Computed values

Formula; System; Functional; Remark; ΔE_overall per atom removed [eV]
F-terminated α-Al₂O₃(0001) (15.3 F/nm²); reaction Al* + 3 F* + H2O(g) → Al vacancy + AlF2(OH)(g) + HF(g) at a top Al atom (originally bonded to 3 O and 3 F), 1.37 nm² surface cell; rev-vdW-DF2//r²SCAN+rVV10; r2SCAN+rVV10 missed its lab check on which materials etch; 4.44
amorphous HfO2 with 6.7 F per nm²; reaction Hf* + 4 F* + HI(g) → Hf vacancy + HfF3I(g) + HF(g) at a top Hf atom (originally bonded to 5 F and 1 O), 1.19 nm² cell; HSE06-D3(BJ)//r²SCAN+rVV10; "r2SCAN+rVV10 missed its lab check on which materials etch; one patch of a glass that a learned potential made; the surface is metastable, as it has a lower form"; 4.20